Computed values

formula  space group  functional  result
Na2CrTi3(PO4)6  P1  r2SCAN+U  site moments (Cr) 1.75 μB
Cs2LiNiI6  P-3m1  HSE06  calculated band gap 0.00 eV
Hg2GeS  R3m  r2SCAN+rVV10  volume 25.4 Å³/atom
Zr4BN  Imma  r²SCAN  colour CIELAB (L*) 75; colour CIELAB (a*) 4; colour CIELAB (b*) 10; colour CIELAB (C*) 11